PBE+D3(BJ) predicts that hexagonal SbTaP2I2 [P-6m2] has a lattice constant a of 3.822 Å, a unit-cell parameter c of 12.57 Å, a volumetric mass density of 6.457 g/cm^3, a mean nearest-neighbour distance of 2.771 Å, a shortest Ta nearest-neighbour distance of 2.491 Å and a maximum distance from Ta to its first-shell neighbors of 2.491 Å.

GGA-PBEsol gives As3Sb [Pm] a volumetric mass density of 6.175 g/cm^3, a mean nearest-neighbour distance of 2.580 Å, a lattice constant a of 4.165 Å, a cell length b of 3.918 Å, a unit-cell parameter c of 5.729 Å and an angle between the a and c axes of the conventional cell of 94.61 deg.